* amorphous InGaZnO4, In atom (neighbours O at 2.10, 2.10, 2.12, 2.15 and 2.18 Å; nearest metal In at 3.19 Å; 4.06 Å from the defect) at interstitial H (charge 0; as H on metal; nearest metals Zn at 2.0 Å, Ga at 2.5 Å, Zn at 2.6 Å, Ga at 2.8 Å and Ga at 3.2 Å): LAK on r²SCAN geometries (remark: a learned potential made the glass; the structure isn't a minimum in HSE06; the isotropic part lacks core polarization; this form is never the stable one in HSE06) isotropic ¹¹⁵In hyperfine coupling 38.4 MHz, principal ¹¹⁵In hyperfine value (smallest in size) 31.5 MHz, principal ¹¹⁵In hyperfine value (middle in size) 31.9 MHz, principal ¹¹⁵In hyperfine value (largest in size) 51.8 MHz